{"formula": "TiPbB", "sg": "Cmmm", "xc": "r2SCAN", "density [g/cm^3]": 8.65, "cohesive energy per atom [eV/atom]": 5.04, "total density of states (TDOS) at E_F [per eV per atom]": 0.343}
{"formula": "C₅Hg₆Zr₆", "sg": "#164", "xc": "r2SCAN", "formation energy from the elements [eV/atom]": -0.64}